Computed values

Zn2BiSb3 [P41], temperature: 900, bands: hse06, carriers: electrons, doping: 19 / AMSET without the carriers' screening of phonons (r2SCAN's bands fitted to HSE06's, with spin-orbit coupling) / inverse electron lifetime due to polar phonons in the impurity-free crystal at 900 K: 22.0 per ps / AMSET thermopower at n = 10¹⁹ cm⁻³ and T = 900 K: -488 uV/K
ZnMgAsI [P3̄m1, No. 164], temperature: 900, bands: hse06, carriers: electrons, doping: 19 / AMSET without the carriers' screening of phonons (r2SCAN's bands fitted to HSE06's, with spin-orbit coupling) / inverse electron lifetime due to polar phonons in the impurity-free crystal at 900 K: 272.8 per ps / AMSET thermopower at n = 10¹⁹ cm⁻³ and T = 900 K: -486 uV/K
CdSbAs [Pna2₁, No. 33], temperature: 900, bands: hse06, carriers: electrons, doping: 19 / AMSET without the carriers' screening of phonons (r2SCAN's bands fitted to HSE06's, with spin-orbit coupling) / inverse electron lifetime due to polar phonons in the impurity-free crystal at 900 K: 75.5 per ps / AMSET thermopower at n = 10¹⁹ cm⁻³ and T = 900 K: -451 uV/K
ZnCuLuAs₂ [P3m1, No. 156], temperature: 900, carriers: electrons, doping: 19 / r²SCAN / inverse electron lifetime due to polar phonons in the impurity-free crystal at 900 K: 111.4 per ps / electron DP constant: 2.3 eV / ε_inf specified in the AMSET settings: 16.4 / relative permittivity ε_r (static, AMSET input): 26.8 / polar phonon effective energy ħω_eff: 24 meV / input longitudinal modulus for the AMSET calculation: 144 GPa
Zn₃CuLuCaAs₄ [P3m1, No. 156], temperature: 900, bands: hse06, carriers: electrons, doping: 19 / AMSET without the carriers' screening of phonons (r2SCAN's bands fitted to HSE06's, with spin-orbit coupling) / inverse electron lifetime due to polar phonons in the impurity-free crystal at 900 K: 130.3 per ps / AMSET thermopower at n = 10¹⁹ cm⁻³ and T = 900 K: -423 uV/K
CdAs [Pbca, No. 61], temperature: 900, bands: hse06, carriers: electrons, doping: 19 / AMSET without the carriers' screening of phonons (r2SCAN's bands fitted to HSE06's, with spin-orbit coupling) / inverse electron lifetime due to polar phonons in the impurity-free crystal at 900 K: 102.8 per ps / AMSET thermopower at n = 10¹⁹ cm⁻³ and T = 900 K: -391 uV/K
Cu₂SiTe₃ [Cc, No. 9], temperature: 900, bands: hse06, carriers: electrons, doping: 19 / AMSET without the carriers' screening of phonons (r2SCAN's bands fitted to HSE06's, with spin-orbit coupling) / inverse electron lifetime due to polar phonons in the impurity-free crystal at 900 K: 37.3 per ps / AMSET thermopower at n = 10¹⁹ cm⁻³ and T = 900 K: -421 uV/K